Computed values

AuRb5O2Te (P4/mmm, #123) was studied in TASK (remark: doubtful), where its hole mass (harmonic mean over directions) equals 2.636 m_e.
Within r2SCAN, Mg5ZnS2Te4 (P3m1) (+1.2% biaxial strain in the (0001) plane) is found to have a volume of 29.5 Å³ per atom.